RPBE//rev-vdW-DF2 predicts that Ru(tmm)(CO)3 adsorbed on Al-terminated RuAl(100) precovered with 22.3 Ru per nm² (1.61 nm² cell, tmm: trimethylenemethane) (remark: the same calculation in rev-vdW-DF2 missed its lab check on clean surfaces; an adsorbed state may be short-lived; it may split as it lands; the search may have missed a lower arrangement of the layer) has an adsorption energy E_ads (negative = bound) of -3.01 eV.
ωB97M-V//r²SCAN+rVV10 gives SiMe3(NHSiMe3) adsorbed on bare bixbyite In2O3(111) (not dissociated, surface concentration 0.56E14 cm-2) (remark: not checked against measurements; at best metastable, as a reacted form is lower in r2SCAN+rVV10) an adsorption energy (negative if bound) of -1.44 eV.